According to HISS, low-density amorphous InGaZnO4 (5.24 g/cm³) with one O atom replaced by F (at an O site with original bond lengths of 1.81 and 1.86 Å (Ga–O) and 2.00 Å (Zn–O)) (remark: a learned potential made the glass; not checked against measurements; one site in one model) has a Fermi level, counted upwards from the conduction band minimum, at which the ion takes two electrons and parts into a neutral O vacancy and a distant ion (charge +1) of 0.23 eV.
According to DD-PBE0, a-InGaZnO (In:Ga:Zn = 10:1:1) with one O atom replaced by F (O site, originally CN = 3 with r(O–In) = 2.07, 2.10, 2.16 Å) (remark: a learned potential made the glass; not checked against measurements; one site in one model) has a Fermi level, counted upwards from the conduction band minimum, at which the ion takes two electrons and parts into a neutral O vacancy and a distant ion (charge +1) of 0.68 eV.
At the DD-PBE0 level, substitutional Cl on the O site in amorphous In-Zn-O (In:Zn = 2:1) (at the oxygen site bound to zinc at 1.96 and 2.04 Å and to indium at 2.13 and 2.20 Å prior to defect formation) (remark: a learned potential made the glass; not checked against measurements; one site in one model) shows a Fermi level, counted upwards from the conduction band minimum, at which the ion takes two electrons and parts into a neutral O vacancy and a distant ion (charge +1) of 0.58 eV.